compound  symmetry  system  theory  remark  result
quartz (silicon dioxide)  P3<sub>2</sub>21  Os-on-Si substitution, charge -1, spin 3/2, about C2 symmetry, nucleus: Si with 4 O at 1.60 to 1.63 Å, 3.01 Å from the atom with the most spin, mean of 2 alike  hybrid DFT (HSE06)  the isotropic part lacks core polarization  smallest-magnitude principal value of the ²⁹Si hyperfine tensor -2.32 MHz; ²⁹Si principal hyperfine coupling constant (intermediate in magnitude) -2.99 MHz; ²⁹Si principal hyperfine coupling constant of largest magnitude -4.96 MHz
monoclinic HfO2  P21/c  Sc on Hf's site next to Zr on Hf's site, charge 0, spin 1/2, about C1 symmetry, nucleus: Zr with 7 O at 2.02 to 2.28 Å, part of the defect, 3.77 Å from the atom with the most spin  DD-PBE0 on HSE06 geometries  the isotropic part is numerically unsure by about 3 MHz; the isotropic part lacks core polarization  ⁹¹Zr isotropic hyperfine coupling constant 0.50 MHz